First-principles data

DFT-LDA predicts that NaTi₃Se₆ (P3̄m1, #164) has an electronic density of states near the Fermi level (within about 0.2 eV) of 0.452 states/eV per atom.
DFT (PBEsol) predicts that Hf₂W₂CN₃ (P6̄m2, #187) has an electronic density of states near the Fermi level (within about 0.2 eV) of 0.447 states/eV per atom.
DFT (PBEsol) predicts that TiNiAl4 (Amm2) (+4.5% shear strain between [100] and [001]) has an electronic density of states near the Fermi level (within about 0.2 eV) of 0.537 states/eV per atom, a total energy per atom referenced to zero strain of 8.500 meV per atom and a shearing stress (τ) of 4.209 GPa.
DFT-LDA predicts that PdFe (Pm3̄m, #221) (in the CoFe lattice) has an electronic density of states near the Fermi level (within about 0.2 eV) of 1.503 states/eV per atom, an average band velocity magnitude at E_F of 3.300 10⁵ m/s and a largest on-site spin moment of 2.290 Bohr magnetons. Experimentally, unstrained PdFe (CuAu (L1_0) type, ordered, P4/mmm) has an ordered moment of 2.9 μB (for Fe, extrapolated to 0 K, neutron diffraction and magnetization).
DFT (PBEsol) predicts that HfTaC₂ (P4/mmm, #123) (P = 5 GPa) has an electronic density of states near the Fermi level (within about 0.2 eV) of 0.270 states/eV per atom.
DFT (PBEsol) gives β′-AgZn (Pm3̄m, #221) ((001) biaxial strain, ε = -2.25%) an electronic density of states near the Fermi level (within about 0.2 eV) of 0.240 states/eV per atom, an average band velocity magnitude at E_F of 14.74 10⁵ m/s and an average in-plane stress (σ_xx + σ_yy)/2 (tensile > 0) of -0.586 GPa.
DFT-LDA predicts that NbNiSi₄ (F222, #22) has an electronic density of states near the Fermi level (within about 0.2 eV) of 0.706 states/eV per atom.
r2SCAN meta-GGA gives CoNiGeSi (P2₁, #4) ((010) biaxial strain, ε = -1.5%) an electronic density of states near the Fermi level (within about 0.2 eV) of 0.425 states/eV per atom.
DFT (PBEsol) gives Ti₂Nb₂CN₃ (Pmmm, #47) (+1% [010] uniaxial strain, lateral dimensions fixed) an electronic density of states near the Fermi level (within about 0.2 eV) of 0.402 states/eV per atom, a total energy per atom referenced to zero strain of 1.974 meV per atom and a stress along the uniaxial loading direction (positive for tension) of 6.550 GPa.
DFT (PBEsol) gives Sr₂In₃As₃ (P4mm, #99) (in the Ca₂In₃As₃ lattice) (remark: doubtful) an electronic density of states near the Fermi level (within about 0.2 eV) of 0.259 states/eV per atom.
r2SCAN meta-GGA gives Sr₂TiRuO₆ (I4/m, #87) ((001) biaxial strain, ε = +2.4%) an electronic density of states near the Fermi level (within about 0.2 eV) of 0.220 states/eV per atom, a spin polarization near E_F of -100 % and a largest on-site spin moment of 1.473 Bohr magnetons.
DFT (PBEsol) gives RuPdNi₂Si₄ (Pm, #6) (+2.25% [010] uniaxial strain, lateral dimensions fixed) an electronic density of states near the Fermi level (within about 0.2 eV) of 0.285 states/eV per atom, a total energy per atom referenced to zero strain of 4.402 meV per atom and a stress along the uniaxial loading direction (positive for tension) of 4.606 GPa.